Calculated properties

Crystal; System; Method; Smallest bond length between O of the adsorbate and Ru of the surface [angstrom]; C–H bond length in the adsorbate [angstrom]; C–O bond length in the adsorbate [angstrom]
HCHO adsorbed on Ru(0001) precovered with 11.8 F per nm²; 1.02 nm² cell; rev-vdW-DF2; 2.08; 1.10; 1.23